With HSE06 hybrid DFT, we obtain for Ag on Hf's site in monoclinic HfO2 (P21/c) (charge -2, spin 1/2, about C1 symmetry, nucleus: O with 3 Hf at 2.13 to 2.19 Å and 1 Ag at 2.23 Å, 2.23 Å from the atom with the most spin) a spin-up minus spin-down p occupation in the atom's PAW sphere of 0.097 electrons.
With HSE06 hybrid DFT, we obtain for a Pt atom occupying an Al lattice site in alpha-aluminum oxide (R-3c) (charge +2, spin 1/2, about C1 symmetry, nucleus: O with 3 Al at 1.87 to 2.02 Å and 1 Pt at 1.96 Å, 1.96 Å from the atom with the most spin, mean of 2 alike) a spin-up minus spin-down p occupation in the atom's PAW sphere of 0.030 electrons.
Calculations on Ag on Zn's site next to In on Zn's site in wurtzite ZnO (P63mc) (charge +1, spin 1/2, about C1 symmetry, nucleus: O with 3 Zn at 1.94 to 1.99 Å and 1 Ag at 2.06 Å, 2.06 Å from the atom with the most spin) with HSE06 hybrid DFT yield a spin-up minus spin-down p occupation in the atom's PAW sphere of 0.131 electrons.
Calculations on C on O's site next to Hf on Zr's site in monoclinic ZrO2 (P21/c) (charge -1, spin 1/2, on the O site with 4 Zr at a mean 2.21 Å, about C1 symmetry, nucleus: O with 2 Zr at 2.05 to 2.06 Å and 1 Hf at 2.16 Å, 2.95 Å from the atom with the most spin) with HSE06 hybrid DFT (remark: this charge is never the stable one) yield a spin-up minus spin-down p occupation in the atom's PAW sphere of 0.016 electrons.
Calculations on a C atom occupying an O lattice site paired with K at an interstitial site in α-quartz silica (P3221) (charge +1, spin 1, about C1 symmetry, nucleus: O with 2 Si at 1.61 to 1.62 Å, 2.71 Å from the atom with the most spin) with HSE06 hybrid DFT yield a spin-up minus spin-down p occupation in the atom's PAW sphere of 0.032 electrons.
With HSE06 hybrid DFT, we obtain for an Al atom occupying a Zr lattice site paired with a F atom occupying an O lattice site in ordered Hf0.5Zr0.5O2 (Pc) (polar orthorhombic phase, Hf and Zr in alternate (001) planes, charge +1, spin 1/2, on the O site with 2 Hf and 1 Zr at a mean 2.11 Å, about C1 symmetry, nucleus: O with 2 Zr at 2.00 to 2.25 Å and 1 Hf at 2.13 Å, 2.78 Å from the atom with the most spin) (remark: a lower, rearranged state exists) a spin-up minus spin-down p occupation in the atom's PAW sphere of 0.028 electrons.
With HSE06 hybrid DFT, we obtain for a B atom occupying a Ga lattice site paired with Be at an interstitial site in gallium nitride (GaN) (charge +1, spin 1/2, about Cs symmetry, nucleus: N with 1 B at 1.64 Å, 1 Be at 1.80 Å and 3 Ga at 2.04 to 2.11 Å, 1.64 Å from the atom with the most spin, mean of 2 alike) (remark: this charge is never the stable one) a spin-up minus spin-down p occupation in the atom's PAW sphere of 0.026 electrons.
With HSE06 hybrid DFT, we obtain for a Be atom occupying an Al lattice site paired with a Ge atom occupying an Al lattice site in aluminum nitride (AlN) (charge +1, spin 1/2, about C1 symmetry, nucleus: Be with 3 N at 1.70 to 1.77 Å, part of the defect, 2.56 Å from the atom with the most spin) a spin-up minus spin-down p occupation in the atom's PAW sphere of -0.001 electrons.
Calculations on an Au atom occupying a Sn lattice site in rutile tin dioxide (P42/mnm) (charge -1, spin 1, about D2h symmetry, nucleus: O with 2 Sn at 2.02 Å and 1 Au at 2.13 Å, 2.13 Å from the atom with the most spin, mean of 2 alike) with HSE06 hybrid DFT (remark: the ground state is unsure) yield a spin-up minus spin-down p occupation in the atom's PAW sphere of 0.105 electrons.
With HSE06 hybrid DFT, we obtain for a Ca atom occupying an Y lattice site paired with H at an interstitial site in C-type yttria (charge -1, spin 1/2, on the Y site with 6 O at a mean 2.28 Å, about C1 symmetry, nucleus: O with 4 Y at 2.25 to 2.32 Å, 2.76 Å from the atom with the most spin) (remark: this charge is never the stable one) a spin-up minus spin-down p occupation in the atom's PAW sphere of 0.020 electrons.
Calculations on a Hf atom occupying a Ge lattice site paired with a P atom occupying a Ge lattice site in α-quartz germania (charge 0, spin 1/2, about C1 symmetry, nucleus: O with 2 Ge at 1.73 to 1.79 Å, 1.79 Å from the atom with the most spin, the higher in isotropic coupling's size of 2 such) with HSE06 hybrid DFT (remark: this charge is never the stable one) yield a spin-up minus spin-down p occupation in the atom's PAW sphere of 0.052 electrons.